DFT results

| crystal | case | method | remark | result |
|---|---|---|---|---|
| dissociation of Ru(acac)3* into Ru(acac)2* and acac* on Ru(0001) with 13.2 preadsorbed Al atoms per nm² | 1.59 nm² cell, acac: acetylacetonate | RPBE//rev-vdW-DF2 | the surface itself rearranges; the search may have missed a lower arrangement of the layer; DFT didn't follow the whole path | transition-state level on the energy profile, with the gas-phase reactant as zero 1.40 eV |
| the reaction Co(CO)3(NO)* → Co(CO)3* + NO* on Si-terminated CoSi2(111) precovered with 5.4 CH3 per nm² | 1.12 nm² cell | rev-vdW-DF2 | this method missed its lab check on clean surfaces' barriers; the surface itself rearranges; any barrier to entering the layer is left out | transition-state level on the energy profile, with the gas-phase reactant as zero -0.62 eV |
| dissociation of TiCl4* into TiCl3* and Cl* on the Si-terminated C54 TiSi2(111) surface precovered with 17.6 H atoms/nm² | 1.36 nm² of surface per periodic cell | rev-vdW-DF2 | this method missed its lab check on clean surfaces' barriers; the layer has a lower arrangement that the search missed; the barrier may be too high, as the path starts above the reactants' lowest state; the surface itself rearranges; the search may have missed a lower arrangement of the layer; may include a further rebuilding of the surface | transition-state level on the energy profile, with the gas-phase reactant as zero 0.36 eV |
| reaction chd* → cyclo[CH2CHCHCHCHCH]* + H* on Mo(110) precovered with 2.3 (EtCp) per nm² | 1.75 nm² cell, chd: 1,3-cyclohexadiene | rev-vdW-DF2 | this method missed its lab check on clean surfaces' barriers; any barrier to entering the layer is left out | transition-state level on the energy profile, with the gas-phase reactant as zero -0.95 eV |
| the reaction IrCl(CO)3* → IrCl(CO)2* + CO* on Ir(111) precovered with 3.9 C2H5 per nm² | 1.03 nm² cell | r2SCAN+rVV10//rev-vdW-DF2 | the same calculation in rev-vdW-DF2 missed its lab check on clean surfaces' barriers; the layer rearranges into a higher form than its reference, and a lower one may exist | transition-state level on the energy profile, with the gas-phase reactant as zero -3.04 eV; difference in gas-referenced transition-state energy between the covered and clean surfaces (covered − clean) 0.89 eV |
| Ni(CH2CHCH2)2* ⟶ Ni(CH2CHCH2)* + CH2CHCH2* on Al/Ni-terminated NiAl(110) with a C2H5 areal density of 5.3 per nm² | 0.94 nm² of surface per periodic cell | RPBE//rev-vdW-DF2 | the layer has a lower arrangement that the search missed; the layer rearranges into a higher form than its reference, and a lower one may exist | transition-state level on the energy profile, with the gas-phase reactant as zero 3.60 eV |
| elementary step SiH2I2* → SiH2I* + I* on the Si termination of tetragonal MoSi2(112) at 6.5 nm⁻² Br precoverage | 1.24 nm² of surface per periodic cell | rev-vdW-DF2 | this method missed its lab check on clean surfaces' barriers; the layer has a lower arrangement that the search missed; the barrier may be too high, as the path starts above the reactants' lowest state; the surface itself rearranges; the layer rearranges into a higher form than its reference, and a lower one may exist | transition-state level on the energy profile, with the gas-phase reactant as zero 1.66 eV |
| the reaction H2* → 2 H* on Si-terminated tetragonal WSi2(112) precovered with 9.6 N per nm² | 1.24 nm² cell | RPBE//rev-vdW-DF2 | the layer has a lower arrangement that the search missed; the surface itself rearranges; counts from the reactant's rearranged layer; the top may be too high, as its layer is in a higher form than the reactant's; may include a further rebuilding of the surface | transition-state level on the energy profile, with the gas-phase reactant as zero 1.60 eV; difference in gas-referenced transition-state energy between the covered and clean surfaces (covered − clean) 0.85 eV |